Calculated properties

r2SCAN+U gives CuV2(PO4)3 in C2 a plasma energy ħω_p of 0.31 eV, an rms band velocity at the Fermi level of 0.48 ×10⁵ m/s, a ρλ of 261 ×10⁻¹⁶ Ω m², a lowest Drude plasma frequency of 0.18 eV, a maximum plasma frequency of 0.47 eV and a ρλ product along the best axis of 130 ×10⁻¹⁶ Ω m². r2SCAN predicts that monoclinic SnPd₈Si₂ in C2/m, monoclinic has a plasma energy ħω_p of 5.10 eV, an rms band velocity at the Fermi level of 6.59 ×10⁵ m/s, a ρλ of 13.1 ×10⁻¹⁶ Ω m², a lowest Drude plasma frequency of 4.02 eV, a maximum plasma frequency of 5.74 eV and a ρλ product along the best axis of 10.7 ×10⁻¹⁶ Ω m². r2SCAN+rVV10 gives rhombohedral ZnNiCaBa in R3m, rhombohedral a plasma energy ħω_p of 2.88 eV, an rms band velocity at the Fermi level of 4.12 ×10⁵ m/s, a ρλ of 26.4 ×10⁻¹⁶ Ω m², a lowest Drude plasma frequency of 2.69 eV, a maximum plasma frequency of 2.97 eV and a ρλ product along the best axis of 24.1 ×10⁻¹⁶ Ω m². r2SCAN gives tetragonal InCuHf₂ in I4/mmm, tetragonal a plasma energy ħω_p of 2.40 eV, an rms band velocity at the Fermi level of 2.81 ×10⁵ m/s, a ρλ of 26.7 ×10⁻¹⁶ Ω m², a lowest Drude plasma frequency of 2.32 eV, a maximum plasma frequency of 2.55 eV and a ρλ product along the best axis of 23.2 ×10⁻¹⁶ Ω m².